crystal & case & method & remark & result \\
\hline
gas-phase reaction MoOF4 → MoOF3 + F & - & ωB97M-V//PBE0-D3(BJ) & - & ΔH$_{diss}$(298 K) of the bond 416.6 kJ/mol; Gibbs energy change on reaction at 298 K and 1 bar 365 kJ/mol; Gibbs energy change on reaction at 500 K and 1 bar 331 kJ/mol; Gibbs energy change on reaction at 700 K and 1 bar 297 kJ/mol \\
CHCHCC adsorbed on Mo(321) & - & rev-vdW-DF2 & this method missed its lab check & E$_{f}$ (vs. CH$_{4}$(g), H$_{2}$(g)) 2.91 eV \\
(101)-oriented SiO$_{2}$ in the α-cristobalite phase with a surface NH$_{2}$ concentration of 4.9/nm² & reaction N-H* + AlCl3 → N-AlCl2* + HCl (first ligand exchange), 1.63 nm² surface cell & transition-state theory on HSE06-D3(BJ)//r2SCAN+rVV10 & r2SCAN+rVV10 missed its lab check on barriers; a higher saddle may lie on the way; the products lie above the transition state; the surface is metastable, as it has a lower form & log10 k$_{ads}$→TS (k in s⁻¹) at 100 °C -2.9; log10 k$_{ads}$→TS (k in s⁻¹) at 200 °C 0.2; log10 k$_{ads}$→TS (k in s⁻¹) at 300 °C 2.2; log10 k$_{ads}$→TS (k in s⁻¹) at 400 °C 3.6 \\
the aqueous cleavage of the Si-H bond of SiH(GeH3)F-H (a cluster model of SiGe) by F⁻ & 3 further explicit waters, etchant at 1 mol/L, associative path & DLPNO-CCSD(T)/CBS//B3LYP-D4 plus ωB97M-V/SMD solvation & this method missed its lab check & reactant-complex free energy at 25 °C, referenced to the free reactants 41.8 kJ/mol; Gibbs free energy of the intermediate (adduct) relative to the separated reactants at 25 °C 6.1 kJ/mol; Gibbs energy of the second transition state relative to the separated reactants (Si-O forms, Si-H breaks and 2 H transfers, 25 °C) 103.2 kJ/mol; ΔG(separated reactants → product complex) at 25 °C -80.0 kJ/mol \\
surface reaction Al(CH$_{3}$)ClF_ads → AlClF_ads + CH$_{3}$_ads at the Al/Rh-terminated (110) surface of RhAl & - & rev-vdW-DF2 & this method missed its lab check & forward barrier E$_{a}$,fwd, referenced to the adsorbed reactant 0.28 eV; transition-state energy relative to the gas-phase reactant -1.62 eV \\
low-density a-InGaZnO$_{4}$ (ρ = 4.75 g/cm³) & Ga atom (bonded to 4 O; 2.05 Å from the defect) at an O vacancy (charge 0; the missing O was bonded to 2 Ga and 1 Zn; nearest metals Ga at 2.1 Å, Ga at 2.4 Å, Zn at 2.6 Å, In at 3.6 Å and In at 3.6 Å) & HSE06 on r2SCAN geometries & such values missed their lab check; a learned potential made the glass & ⁷¹Ga NMR quadrupolar coupling parameter C_Q -17.4 MHz \\
M-phase (P21/c) Hf$_{0.5}$Zr$_{0.5}$O$_{2}$ (100) film with 6 layers of metal ions and vacuum on both sides & layer-by-layer Hf/Zr alternation, 1 O per surface exchanged for Cl (2 Cl per O) in a 27 Å² cell & r2SCAN+rVV10 & not checked against measurements & bond length averaged over cation layer 1 as counted from each of the two surfaces 2.194 angstrom; bond length averaged over cation layer 2 as counted from each of the two surfaces 2.134 angstrom; bond length averaged over cation layer 3 as counted from each of the two surfaces 2.134 angstrom \\
wurtzite AlN with Ti on 8.33% of the cation sites and C on 8.33% of the anion sites & stress-free, one quasi-random Al44Ti4C4N44 cell & r2SCAN+rVV10 & - & open-circuit longitudinal sound velocity along the c axis 10.44 km/s \\